Calculated properties

## orthorhombic NbCo3Ni3Al (space group Amm2, orthorhombic), neutral Co vacancy defect (Vac_Co) (site 2 of 2), cell size N_atoms = 32
r²SCAN results
density of states within about 0.4 eV of the Fermi level: 0.750 states/eV per atom
spin polarisation near the Fermi level: -43.12 %
net spin moment of the cell: 13.32 μB
largest spin moment on one atom: 1.342 μB

## rhombohedral ordered Hf1.5Zr0.5CN (space group R3m, rhombohedral)
TM results
density of states within about 0.4 eV of the Fermi level: 0.230 states/eV per atom